First-principles data

Compound; Space group; Method; Result
BaSrSi (barium strontium silicide); Pnma; r2SCAN with spin–orbit coupling; "valence spin splitting 0.00 meV; valence spin splitting coefficient α 0.00 eV Å; conduction spin splitting 0.00 meV; conduction spin splitting coefficient α 0.00 eV Å"
Fe2PdI8 (iron palladium iodide); C2/m; r2SCAN+U+rVV10; net moment 0.00 μB per atom
Tl5BiSe4 (thallium bismuth selenide); C2/m; r2SCAN+rVV10 shifted to the HSE06 gap; "refractive index at 589 nm (nearly perpendicular to the bc plane) 4.74; refractive index at 589 nm (at 8° from c) 4.97; refractive index at 589 nm (along b) 5.10"
Cr-Pt-Cu compound Cr4Pt15Cu; P4/mmm; r2SCAN; "mean Bader basin volume (Cr) 9.4 Å³; mean Bader basin volume (Pt) 16.5 Å³; mean Bader basin volume (Cu) 10.0 Å³"